Crystal	Space group	Case	Method	a [angstrom]	b lattice parameter [angstrom]	Length of lattice vector c [angstrom]	D_calc [g/cm³]	Mean nearest-neighbor separation [angstrom]	Minimum first-shell coordination distance d_min of P [angstrom]
Al3InP4	Amm2	+1.5% uniaxial strain along [100]	GGA-PBE	4.029	7.940	11.14	2.978	2.404	2.363